{"compound": "InGaZnO₄ quenched into the amorphous state at 3 K ps⁻¹", "system": "O atom (bonded to 2 In and 1 Ga; 3.08 Å from the defect) at an O vacancy (charge +2; the missing O was bonded to 3 Ga; nearest metals Ga at 1.7 Å, Ga at 2.1 Å, Ga at 2.7 Å, Ga at 2.7 Å and In at 3.3 Å)", "method": "LAK on r2SCAN geometries", "remark": "such values missed their lab check; a learned potential made the glass; includes a lasting rearrangement of the glass", "NQCC C_Q for ¹⁷O [MHz]": -5.10}